Computed values

According to r2SCAN+rVV10 with HSE06 band edges, a film of hexagonal TaSi2(10-10) on orthorhombic PbZrO3(100) (remark: this method failed a lab check: a barrier's change between two metals on one substrate) has an n-SBH of 1.24 eV and a p-SBH of 2.30 eV.